When ordered PtSe1.4Te0.6 in Cm is calculated with r2SCAN+D3(BJ), the density of states within about 0.4 eV of the Fermi energy is 0.282 states/eV per atom.
When an Al-on-Cd substitution (Al_{Cd}) in ZnCdMgS3 in C2 (1-in-5 replacement) is calculated with LDA, the computed maximum gap around the Fermi energy is 2.008 eV and the computed energy gap between occupied and unoccupied states is 0.000 eV.
We ran HSE06 on a (11-20)-oriented surface of ordered In0.8Ga0.2As in R3m (6.4 Å thick film) and found that its computed direct band gap is 1.339 eV. Experiment gives In0.8Ga0.2As (alloy, F-43m) a band gap of 0.51 eV (film, 300 K, direct, epitaxial single crystal on (100) GaAs, n = 1e17 to 1e18 cm-3, electroreflectance).
We ran r2SCAN on IrPd2Sn4 in R-3m and found that its ΔE_f is -0.35 eV atom⁻¹.
We ran r2SCAN+D4 on a (010)-oriented surface of AlGa3InP5 in Cm (5.9 Å thick film) and found that its computed band gap is 0.83 eV.
We ran r2SCAN on a (010)-oriented surface of TaO2 in P21/c (9.6 Å thick film) and found that its surface formation energy is 1.31 J/m2.
We ran MS-PBEl on Li4RbCs3Si2O8 in P1 (remark: doubtful: it includes the strain energy of another functional's geometry) and found that its mixing energy relative to Rb2Li2SiO4 and Cs2Li2SiO4 in the P-1 structure is 1.978 meV per atom.
When a (010)-oriented surface of GaPdF6 in P-1 (11.2 Å thick film) is calculated with MS-PBEl (remark: doubtful: it includes the strain energy of another functional's geometry), the surface formation energy is 0.25 J/m2.